Relaxed structures from a DFT study of In on P's site near the interface of Al2O3 on In-terminated InP(001)

They can include metastable forms and reference structures, such as a clean host or a free molecule. Learned potentials proposed many of the starting structures, and made any amorphous part.

A periodic cell (Al58H2In57O98P47, charge +2), relaxed in HSE06:
262
Lattice="11.8136 0 0 0 11.8136 0 0.3338 0.4991 31.6408" pbc="T T T"
In 0.506 0.025 0.031
O 7.538 10.527 0.025
In 2.673 3.275 0.182
In 11.588 6.19 0.17
In 5.904 11.722 0.409
In 8.85 9.089 0.677
In 2.925 9.04 1.023
P 4.611 4.663 1.338
P 7.395 1.661 1.565
P 10.524 10.695 1.711
P 1.537 1.597 1.765
P 7.358 7.391 1.808
P 1.338 7.378 1.909
P 4.486 10.594 2.116
P 10.682 4.848 2.191
In 11.321 2.547 2.791
In 5.936 3.261 3.014
In 8.844 0.137 3.134
In 3.356 5.913 3.099
In 5.974 8.923 3.349
In 11.742 9.115 3.269
In 2.901 0.262 3.447
In 8.871 6.157 3.434
In 0.88 5.174 3.937
P 4.496 1.82 4.65
P 7.321 4.614 4.714
P 7.366 10.586 4.694
P 10.189 1.61 4.785
P 4.391 7.554 4.754
P 10.241 7.771 4.838
P 1.449 10.519 4.788
In 11.783 0.196 6.218
In 5.905 0.26 6.183
In 8.794 3.208 6.237
In 5.927 6.149 6.216
In 11.698 6.205 6.288
In 2.925 9.051 6.255
In 8.804 9.223 6.294
In 3.189 3.06 6.401
P 1.432 1.758 7.645
P 7.35 1.715 7.709
P 4.437 4.745 7.741
P 10.253 4.685 7.719
P 1.428 7.633 7.734
P 7.353 7.662 7.698
P 4.409 10.597 7.651
P 10.318 10.628 7.76
In 2.938 0.255 9.162
In 8.843 0.283 9.227
In 5.914 3.212 9.216
In 11.78 3.244 9.181
In 2.908 6.189 9.22
In 8.824 6.194 9.199
In 5.874 9.135 9.18
In 11.789 9.127 9.213
P 4.407 1.738 10.633
P 1.448 10.626 10.647
P 10.348 1.748 10.665
P 1.445 4.702 10.656
P 7.369 4.715 10.667
P 4.429 7.635 10.655
P 10.331 7.632 10.669
P 7.371 10.587 10.651
In 5.927 0.291 12.117
In 2.934 3.228 12.11
In 8.884 3.254 12.124
In 2.916 9.106 12.085
In 8.85 9.108 12.135
In 11.805 0.268 12.181
In 5.918 6.186 12.176
In 11.806 6.172 12.178
P 4.421 10.575 13.485
P 1.46 1.802 13.604
P 7.414 1.787 13.568
P 4.429 4.673 13.587
P 10.357 4.675 13.648
P 1.474 7.667 13.628
P 10.302 10.579 13.617
P 7.448 7.614 13.653
In 2.998 0.277 14.928
In 5.95 9.203 14.977
In 8.876 0.322 15.072
In 5.904 3.204 15.076
In 2.963 6.145 15.055
In 11.73 9.067 15.122
In 11.81 3.227 15.187
In 8.915 6.106 15.184
P 4.581 7.608 16.431
P 1.382 10.76 16.376
P 4.62 1.49 16.452
P 7.26 10.781 16.476
P 10.372 1.676 16.647
P 7.394 4.598 16.635
P 1.546 4.714 16.599
P 10.469 7.475 16.732
In 2.939 9.131 17.44
In 8.79 9.127 17.545
In 3.038 2.954 17.664
In 6.292 6.458 17.96
In 0.299 0.471 18.163
In 8.804 3.002 18.163
O 1.48 7.954 18.368
In 6.043 0.355 18.461
In 0.457 6.177 18.459
O 7.271 8.12 18.606
O 1.494 2.044 18.777
O 7.764 1.405 19.155
O 4.435 3.307 19.159
H 9.573 4.068 19.283
O 2.683 10.139 19.305
O 8.623 10.22 19.373
O 3.387 5.98 19.667
O 4.324 0.676 19.763
Al 1.313 8.998 19.756
O 5.635 10.253 19.828
O 0.689 4.603 19.909
Al 7.129 9.295 19.933
Al 4.598 4.809 19.999
O 6.07 5.816 19.96
O 11.424 9.349 20.02
O 11.513 11.793 20.078
Al 1.112 2.926 20.24
Al 10.095 10.647 20.33
Al 3.975 10.839 20.319
O 11.719 6.95 20.636
Al 4.371 2.225 20.745
Al 7.958 1.412 20.965
O 11.408 2.465 21.022
O 6.246 2.166 21.145
Al 3.081 6.799 21.133
O 2.273 8.322 21.098
O 2.59 2.931 21.225
O 9.519 0.447 21.349
Al 0.436 5.5 21.393
O 7.152 8.228 21.403
Al 6.197 6.702 21.523
Al 10.961 8.342 21.51
O 4.754 4.006 21.587
O 9.562 9.557 21.637
O 8.528 3.056 21.701
Al 11.364 0.785 21.776
O 3.175 10.655 21.984
Al 10.252 3.255 22.139
Al 6.697 3.667 22.123
O 2.104 5.648 22.135
O 4.537 6.903 22.133
O 7.304 11.962 22.172
O 4.267 1.179 22.356
O 10.92 4.886 22.403
O 1.224 0.898 22.547
O 6.924 5.436 22.547
Al 3.061 4.07 22.581
O 9.848 7.389 22.646
Al 2.168 9.255 22.616
Al 8.459 8.569 22.696
O 0.35 9.054 22.679
Al 5.947 1.088 22.809
Al 8.947 11.507 23.018
Al 2.844 12.14 22.993
O 10.842 11.471 23.221
O 10.944 2.316 23.476
O 6.515 2.682 23.585
Al 10.251 6.022 23.642
O 1.599 3.716 23.753
O 2.906 8.11 23.779
Al 0.996 2.04 23.937
O 4.139 4.755 23.856
Al 3.817 6.563 23.928
O 8.533 9.975 23.887
Al 11.784 10.225 23.962
O 7.597 7.702 24.067
O 8.803 1.078 24.214
Al 7.258 5.994 24.23
O 1.796 10.33 24.235
O 8.941 5.18 24.449
O 2.764 1.237 24.544
O 6.107 0.46 24.603
O 11.723 6.364 24.586
Al 7.304 1.739 24.819
Al 1.177 5.099 24.837
O 5.297 6.801 24.883
Al 10.265 1.622 25.117
Al 2.423 8.974 25.24
Al 8.189 8.952 25.315
O 12.046 1.422 25.41
Al 5.02 4.662 25.384
O 6.78 4.766 25.424
O 2.608 5.946 25.367
O 11.014 9.553 25.395
O 6.367 9.598 25.637
O 9.477 7.581 25.768
Al 8.496 4.111 25.881
Al 11.406 7.764 25.871
Al 3.673 1.471 26.043
O 10.176 3.29 26.01
Al 5.439 8.16 26.026
O 4.559 3.062 26.134
Al 6.04 11.276 26.053
O 7.8 2.481 26.301
O 3.768 8.747 26.35
O 1.034 4.293 26.435
O 1.282 8.329 26.388
O 9.722 0.442 26.574
O 4.552 11.893 26.76
O 8.635 9.687 26.934
Al 10.307 10.471 26.86
Al 0.777 0.956 26.968
O 4.487 5.413 27.032
Al 2.619 5.115 27.094
Al 11.44 3.551 27.216
O 11.164 6.508 27.184
Al 9.414 6.605 27.215
O 12.09 11.156 27.213
O 2.383 1.489 27.3
O 6.579 7.54 27.305
O 8.661 5.039 27.41
O 6.897 12.062 27.444
Al 8.378 1.248 27.634
Al 2.668 8.104 27.746
Al 4.764 3.731 27.881
O 11.538 1.943 28.03
O 2.004 6.445 28.104
Al 5.54 6.41 28.3
Al 7.838 8.769 28.308
O 10.931 9.301 28.335
O 3.03 3.853 28.371
Al 5.333 0.5 28.519
Al 0.354 6.092 28.532
O 4.839 2.176 28.625
O 6.112 4.709 28.645
O 4.24 7.689 28.596
O 8.948 7.374 28.683
Al 0.502 10.267 28.685
Al 7.821 4.401 28.844
O 11.656 4.402 28.796
O 2.106 9.527 28.833
Al 3.022 1.993 28.938
O 8.342 2.719 28.893
O 6.466 9.735 29
O 9.099 12.166 29.147
Al 10.728 1.005 29.332
O 3.671 11.998 29.34
Al 10.181 8.297 29.667
Al 5.308 8.601 29.683
O 11.653 7.092 29.806
O 8.783 9.511 29.784
Al 7.787 11 29.869
O 11.84 11.553 29.852
O 6.181 7.094 29.973
Al 3.078 10.522 29.976
O 6.38 12.181 29.994
O 1.66 2.126 30.121
Al 0.444 3.416 30.157
O 10.821 2.319 30.618
O 8.17 4.804 30.565
H 4.142 2.893 30.835
O 4.258 9.444 30.762
In 8.765 2.802 30.989
O 1.153 4.652 31.221
O 2.132 10.772 31.424
O 10.375 8.184 31.46
In 6.927 6.164 31.637

A periodic cell (Al58H2In57O98P47, charge +2), relaxed in HSE06:
262
Lattice="11.8136 0 0 0 11.8136 0 0.3338 0.4991 31.6408" pbc="T T T"
In 0.417 0.134 -0.003
O 7.532 10.614 0.014
In 8.936 2.976 0.122
In 2.671 3.238 0.23
In 11.589 6.167 0.166
In 5.93 0.054 0.32
In 8.833 9.132 0.584
In 2.876 9.087 0.954
P 4.578 4.683 1.448
P 7.367 1.688 1.656
P 10.171 4.611 1.656
P 7.287 7.459 1.717
P 10.539 10.681 1.706
P 1.403 1.736 1.88
P 1.415 7.308 1.899
P 4.461 10.676 2.011
In 8.894 0.179 3.1
In 5.914 3.237 3.087
In 3.493 6.196 3.137
In 11.411 3.006 3.159
In 8.768 6.07 3.205
In 5.999 9.061 3.245
In 11.816 9.081 3.193
In 2.864 0.303 3.367
In 1.589 4.577 4.288
P 10.291 7.591 4.644
P 4.507 1.743 4.682
P 7.339 4.615 4.72
P 7.467 10.561 4.663
P 10.173 1.599 4.785
P 4.552 7.711 4.802
P 1.461 10.518 4.75
In 5.97 0.182 6.173
In 11.796 0.201 6.176
In 8.775 3.147 6.218
In 5.984 6.154 6.215
In 2.958 9.106 6.22
In 8.879 9.109 6.204
In 11.517 6.327 6.42
In 3.316 2.96 6.505
P 1.472 1.708 7.659
P 7.365 1.668 7.722
P 10.286 4.59 7.715
P 1.501 7.577 7.672
P 7.432 7.631 7.699
P 4.453 10.572 7.673
P 10.361 10.554 7.693
P 4.516 4.728 7.758
In 2.985 0.217 9.185
In 8.887 0.212 9.189
In 5.965 3.173 9.242
In 11.847 3.183 9.206
In 2.955 6.132 9.225
In 8.867 6.158 9.215
In 5.929 9.1 9.175
In 11.822 9.091 9.189
P 4.437 1.716 10.65
P 10.374 1.69 10.646
P 4.467 7.603 10.642
P 1.484 10.573 10.636
P 7.41 10.557 10.649
P 1.477 4.676 10.665
P 7.423 4.677 10.677
P 10.38 7.601 10.663
In 5.964 0.262 12.124
In 2.965 3.201 12.129
In 8.931 3.204 12.132
In 2.956 9.066 12.091
In 8.884 9.079 12.135
In 11.834 0.224 12.177
In 11.839 6.146 12.196
In 5.952 6.156 12.176
P 4.448 10.55 13.483
P 1.478 1.771 13.599
P 7.441 1.763 13.574
P 10.383 4.647 13.649
P 4.458 4.655 13.591
P 1.503 7.647 13.635
P 7.473 7.59 13.648
P 10.329 10.55 13.617
In 3.02 0.251 14.932
In 5.976 9.182 14.984
In 8.9 0.295 15.081
In 5.929 3.185 15.087
In 2.99 6.125 15.067
In 11.755 9.048 15.137
In 11.832 3.199 15.196
In 8.936 6.083 15.189
P 4.595 7.597 16.44
P 1.399 10.75 16.383
P 4.63 1.477 16.453
P 7.275 10.766 16.477
P 7.41 4.589 16.64
P 1.556 4.704 16.598
P 10.39 1.654 16.65
P 10.479 7.462 16.735
In 2.95 9.118 17.458
In 8.805 9.118 17.564
In 3.039 2.939 17.665
In 6.306 6.45 17.974
In 0.308 0.452 18.191
In 8.819 2.984 18.167
O 1.466 7.96 18.365
In 6.039 0.347 18.477
In 0.467 6.172 18.472
O 7.274 8.122 18.61
O 1.491 2.045 18.775
O 7.766 1.399 19.143
O 4.422 3.32 19.153
H 9.595 4.071 19.26
O 2.67 10.138 19.306
O 8.618 10.226 19.374
O 4.301 0.682 19.744
O 3.367 5.997 19.671
Al 1.292 9 19.76
O 5.626 10.265 19.815
O 0.683 4.608 19.907
Al 7.123 9.302 19.939
Al 4.574 4.82 20.002
O 6.049 5.824 19.963
O 11.402 9.349 20.018
O 11.509 11.795 20.096
Al 1.099 2.927 20.241
Al 10.084 10.66 20.346
Al 3.958 10.848 20.322
O 11.704 6.951 20.634
Al 4.354 2.231 20.741
Al 7.946 1.412 20.959
O 11.384 2.474 20.992
O 6.228 2.165 21.117
Al 3.065 6.809 21.145
O 2.248 8.327 21.102
O 2.575 2.942 21.226
O 9.506 0.449 21.345
Al 0.423 5.503 21.397
O 7.134 8.234 21.402
Al 6.178 6.711 21.534
Al 10.939 8.343 21.516
O 4.74 4.009 21.582
O 9.539 9.561 21.643
O 8.509 3.06 21.678
Al 11.338 0.813 21.811
O 3.156 10.653 21.981
Al 10.232 3.26 22.12
Al 6.669 3.668 22.108
O 2.088 5.653 22.134
O 4.521 6.919 22.142
O 7.281 11.947 22.137
O 4.247 1.169 22.329
O 10.904 4.886 22.396
O 1.209 0.907 22.54
O 6.909 5.435 22.538
Al 3.041 4.079 22.593
O 9.828 7.387 22.647
Al 2.138 9.261 22.622
Al 8.437 8.569 22.708
O 0.322 9.056 22.686
Al 5.926 1.076 22.784
Al 8.921 11.498 23.015
Al 2.823 12.142 22.985
O 10.814 11.466 23.227
O 10.936 2.281 23.425
O 6.48 2.674 23.556
Al 10.241 6.019 23.644
O 1.577 3.728 23.764
O 2.867 8.112 23.787
Al 0.997 2.04 23.947
O 4.125 4.774 23.851
Al 3.79 6.577 23.946
O 8.502 9.971 23.896
Al 11.752 10.225 23.978
O 7.565 7.695 24.062
O 8.774 1.096 24.166
Al 7.274 5.981 24.219
O 1.769 10.345 24.226
O 8.93 5.169 24.433
O 2.743 1.266 24.52
O 6.086 0.443 24.554
O 11.709 6.364 24.588
Al 7.274 1.736 24.788
Al 1.157 5.097 24.872
O 5.241 6.81 24.932
Al 10.246 1.617 25.085
Al 2.392 8.996 25.244
Al 8.155 8.946 25.333
O 12.025 1.434 25.41
Al 4.999 4.705 25.394
O 6.764 4.781 25.416
O 2.603 5.929 25.395
O 10.984 9.554 25.412
O 6.334 9.588 25.648
O 9.44 7.568 25.773
Al 8.48 4.102 25.881
Al 11.374 7.771 25.873
Al 3.622 1.502 26.035
O 10.164 3.296 25.956
Al 5.989 11.276 26.011
O 4.523 3.087 26.128
Al 5.396 8.164 26.081
O 7.76 2.481 26.258
O 1.254 8.327 26.378
O 3.729 8.804 26.355
O 9.702 0.439 26.499
O 1.001 4.308 26.469
O 4.502 11.912 26.716
Al 10.278 10.495 26.889
Al 0.7 0.998 27.004
O 8.616 9.677 26.956
Al 2.612 5.123 27.126
O 4.498 5.413 27.075
Al 11.367 3.588 27.229
O 11.14 6.523 27.184
Al 9.385 6.59 27.229
O 12.049 11.185 27.23
O 2.329 1.523 27.291
O 6.592 7.528 27.316
O 8.677 5.006 27.423
O 6.847 12.074 27.376
Al 8.371 1.215 27.57
Al 2.622 8.145 27.751
Al 4.782 3.729 27.881
O 11.48 2 28.061
O 1.992 6.469 28.115
Al 5.58 6.366 28.301
Al 7.834 8.748 28.326
O 3.038 3.862 28.393
O 10.893 9.355 28.394
Al 5.305 0.501 28.466
Al 0.341 6.116 28.523
O 4.236 7.705 28.534
O 4.823 2.175 28.621
O 6.199 4.634 28.615
O 8.684 2.618 28.745
O 8.956 7.375 28.701
O 11.65 4.436 28.811
O 2.014 9.576 28.845
Al 0.407 10.393 28.764
Al 3.008 1.999 28.913
Al 7.92 4.193 28.864
O 6.462 9.711 29.005
O 9.042 12.016 29.03
O 3.634 12.014 29.29
Al 10.454 1.231 29.36
Al 10.189 8.3 29.692
Al 5.267 8.598 29.652
O 11.63 7.087 29.81
O 8.738 9.455 29.888
Al 3.025 10.561 29.945
Al 7.761 10.992 29.854
O 11.683 11.737 29.856
O 6.334 12.152 29.936
O 6.1 7.062 29.976
O 1.711 2.178 30.167
Al 0.486 3.465 30.152
O 8.135 4.762 30.573
O 10.846 2.448 30.723
O 4.194 9.456 30.71
H 4.251 2.873 31.002
O 1.212 4.694 31.218
O 2.079 10.867 31.398
O 10.472 8.259 31.488
In 6.851 6.128 31.615

A periodic cell (Al58H2In57O98P47, charge +1, net moment 1 μB), relaxed in HSE06:
262
Lattice="11.8136 0 0 0 11.8136 0 0.3338 0.4991 31.6408" pbc="T T T"
In 0.54 0.087 0.047
In 8.921 2.973 0.02
O 7.86 10.802 0.098
In 2.719 3.297 0.223
In 11.489 6.245 0.163
In 6.038 11.796 0.412
In 8.93 9.206 0.864
In 2.906 8.98 0.998
P 4.634 4.723 1.443
P 10.124 4.623 1.593
P 7.42 1.718 1.662
P 1.486 1.712 1.818
P 7.301 7.505 1.759
P 10.658 10.737 1.845
P 1.37 7.261 1.964
P 4.49 10.616 2.017
In 11.555 3.107 3.039
In 5.963 3.268 3.084
In 8.964 0.267 3.166
In 3.514 6.113 3.197
In 8.81 6.101 3.232
In 0.053 9.076 3.312
In 6.027 9.078 3.336
In 2.924 0.319 3.36
In 1.44 4.793 4.426
P 10.289 1.739 4.748
P 4.55 1.778 4.671
P 7.367 4.651 4.736
P 10.3 7.616 4.716
P 7.503 10.625 4.692
P 4.544 7.715 4.829
P 1.528 10.562 4.791
In 5.994 0.246 6.186
In 11.837 0.281 6.166
In 8.848 3.211 6.225
In 6.016 6.197 6.239
In 8.912 9.157 6.225
In 2.986 9.132 6.279
In 3.306 3.12 6.385
In 11.683 6.242 6.354
P 1.518 1.804 7.625
P 7.407 1.732 7.716
P 1.494 7.656 7.726
P 7.449 7.691 7.718
P 4.485 10.631 7.691
P 10.395 10.629 7.69
P 10.296 4.672 7.751
P 4.541 4.775 7.77
In 2.997 0.296 9.16
In 8.91 0.267 9.184
In 5.987 3.223 9.232
In 11.856 3.237 9.183
In 2.967 6.194 9.214
In 8.885 6.212 9.224
In 5.944 9.151 9.189
In 11.84 9.161 9.198
P 10.397 1.74 10.649
P 4.459 1.765 10.648
P 1.504 10.649 10.639
P 1.496 4.719 10.659
P 7.434 4.727 10.687
P 4.483 7.647 10.653
P 10.395 7.661 10.674
P 7.435 10.607 10.655
In 5.975 0.301 12.116
In 2.976 3.243 12.119
In 8.941 3.246 12.123
In 2.96 9.115 12.077
In 8.896 9.12 12.141
In 11.846 0.272 12.178
In 5.959 6.193 12.179
In 11.853 6.184 12.18
P 4.459 10.585 13.48
P 1.492 1.813 13.605
P 7.453 1.798 13.571
P 4.466 4.688 13.596
P 10.397 4.684 13.646
P 1.514 7.683 13.629
P 10.342 10.591 13.622
P 7.484 7.624 13.653
In 3.026 0.279 14.925
In 5.976 9.205 14.977
In 8.9 0.323 15.076
In 5.934 3.208 15.082
In 2.99 6.152 15.061
In 11.757 9.068 15.129
In 11.832 3.228 15.193
In 8.947 6.113 15.184
P 4.601 7.614 16.437
P 1.408 10.767 16.375
P 4.636 1.497 16.451
P 7.275 10.787 16.472
P 7.423 4.603 16.634
P 1.564 4.721 16.598
P 10.388 1.679 16.651
P 10.493 7.479 16.733
In 2.953 9.131 17.449
In 8.802 9.125 17.54
In 3.033 2.943 17.663
In 6.302 6.446 17.966
In 0.298 0.454 18.174
In 8.811 2.992 18.174
O 1.476 7.964 18.355
In 6.034 0.349 18.468
In 0.495 6.167 18.485
O 7.278 8.118 18.59
O 1.484 2.039 18.768
O 7.754 1.403 19.147
O 4.412 3.309 19.158
H 9.566 4.065 19.294
O 2.676 10.136 19.307
O 8.61 10.227 19.354
O 4.303 0.67 19.75
O 3.318 5.965 19.677
Al 1.302 9.001 19.752
O 5.624 10.254 19.808
O 0.657 4.581 19.911
Al 7.122 9.29 19.922
Al 4.549 4.81 20.007
O 6.017 5.822 19.953
O 11.411 9.339 20.007
O 11.498 11.786 20.081
Al 1.086 2.906 20.24
Al 10.078 10.643 20.329
Al 3.963 10.836 20.326
O 11.697 6.926 20.616
Al 4.347 2.218 20.745
Al 7.928 1.404 20.962
O 11.374 2.452 21.004
O 6.215 2.163 21.126
O 2.237 8.31 21.096
O 2.559 2.911 21.224
Al 3.033 6.781 21.154
O 9.491 0.431 21.337
Al 0.39 5.476 21.399
O 7.116 8.215 21.378
Al 6.154 6.697 21.531
Al 10.936 8.321 21.495
O 4.71 3.994 21.587
O 9.531 9.522 21.598
O 8.495 3.041 21.698
Al 11.333 0.785 21.801
O 3.152 10.627 21.984
Al 10.219 3.236 22.133
Al 6.656 3.653 22.126
O 2.055 5.621 22.139
O 4.493 6.872 22.134
O 7.266 11.942 22.142
O 4.238 1.147 22.337
O 10.873 4.867 22.403
O 1.205 0.881 22.543
O 6.872 5.419 22.541
Al 3.016 4.05 22.588
O 9.826 7.366 22.623
Al 2.128 9.233 22.624
Al 8.433 8.545 22.673
O 0.309 9.028 22.676
Al 5.911 1.051 22.809
Al 8.912 11.496 23.008
Al 2.818 12.11 22.989
O 10.81 11.438 23.202
O 10.928 2.267 23.441
O 6.453 2.651 23.572
Al 10.188 6.006 23.648
O 1.564 3.693 23.761
O 2.852 8.072 23.777
Al 0.985 2.01 23.949
O 4.098 4.713 23.874
O 8.503 9.958 23.851
Al 3.777 6.529 23.973
O 7.57 7.685 24.019
Al 11.735 10.194 23.97
O 8.771 1.084 24.162
Al 7.159 6 24.242
O 1.75 10.299 24.229
O 8.87 5.176 24.439
O 2.745 1.188 24.543
O 6.09 0.415 24.589
O 11.666 6.333 24.593
Al 7.27 1.714 24.799
O 5.28 6.823 24.847
Al 1.131 5.078 24.857
Al 10.232 1.617 25.101
Al 2.364 8.938 25.24
Al 8.14 8.936 25.284
O 12.018 1.408 25.41
Al 4.987 4.504 25.38
O 6.722 4.732 25.405
O 2.563 5.928 25.377
O 10.961 9.542 25.409
O 6.33 9.554 25.587
O 9.411 7.57 25.748
Al 8.458 4.111 25.88
Al 11.327 7.742 25.867
O 10.156 3.298 25.975
Al 5.38 8.147 26.035
Al 3.653 1.356 26.057
O 4.566 2.923 26.132
Al 6.048 11.227 26.059
O 7.774 2.479 26.243
O 3.699 8.72 26.35
O 0.998 4.26 26.442
O 1.211 8.29 26.378
O 9.695 0.449 26.501
O 4.538 11.788 26.756
O 8.562 9.701 26.894
Al 10.237 10.496 26.877
Al 0.72 0.947 26.985
O 4.456 5.288 26.993
Al 2.58 5.059 27.127
Al 11.378 3.564 27.229
O 11.063 6.518 27.197
Al 9.3 6.627 27.226
O 6.533 7.439 27.234
O 12.032 11.15 27.232
O 2.36 1.397 27.307
O 8.609 5.034 27.415
O 6.903 12.068 27.413
Al 8.389 1.273 27.592
Al 2.575 8.053 27.731
Al 4.767 3.612 27.884
O 11.524 1.972 28.043
O 1.904 6.396 28.101
Al 5.523 6.301 28.237
Al 7.644 8.835 28.25
O 3.03 3.762 28.361
O 10.8 9.4 28.413
Al 12.064 6.109 28.547
O 4.133 7.518 28.526
Al 5.352 12.144 28.529
O 4.845 2.048 28.635
O 6.117 4.601 28.617
O 6.087 9.663 28.65
O 8.827 7.451 28.656
O 8.521 2.661 28.764
O 11.649 4.405 28.811
O 1.992 9.493 28.845
Al 0.404 10.33 28.75
Al 3.033 1.889 28.931
Al 7.843 4.24 28.859
O 9.194 12.114 29.048
Al 10.665 1.175 29.401
O 3.66 11.91 29.356
Al 5.155 8.521 29.557
Al 10.009 8.372 29.665
O 11.477 7.084 29.811
O 8.478 9.521 29.76
O 6.105 7.066 29.904
O 11.802 11.673 29.889
Al 3.01 10.454 29.975
Al 8.014 11.182 29.975
O 6.421 12.012 30.014
O 1.724 2.126 30.153
Al 0.544 3.461 30.158
O 8.114 4.826 30.548
O 10.891 2.447 30.702
O 4.148 9.31 30.724
H 4.262 3.008 30.893
O 1.244 4.703 31.203
O 10.369 8.402 31.425
O 2.095 10.75 31.447
In 6.86 6.216 31.584
